Computed values

Within ωB97X-D3(BJ), the product complex of the gas-phase ligand exchange GaF3 + In(CH3)3 → Ga(CH3)F2 + In(CH3)2F (singlet) is found to have a Ga-F bond length (bond that breaks during the reaction) of 1.89 Å, a bond order (Mayer) of the Ga–F bond broken on going from reactants to products of 0.58, an In-C bond length (bond that breaks during the reaction) of 4.73 Å, a bond order (Mayer) of the In–C bond broken on going from reactants to products of 0.00, a Ga–C separation for the bond created by the reaction of 1.94 Å and a Ga–C Mayer BO (bond made in the reaction) of 1.11.
an intermediate in the gas-phase formation of GaH2F and BH2F from GaHF2 and BH3 via ligand exchange (S = 0, new bonds formed and old bonds not yet broken) was studied in ωB97X-D3(BJ), where its Ga-F bond length (bond that breaks during the reaction) equals 1.95 Å, its bond order (Mayer) of the Ga–F bond broken on going from reactants to products equals 0.48, its B-H bond length (bond that breaks during the reaction) equals 1.35 Å, its bond order (Mayer) of the B–H bond broken on going from reactants to products equals 0.51, its Ga–H separation for the bond created by the reaction equals 1.73 Å and its Ga–H Mayer BO (bond made in the reaction) equals 0.45.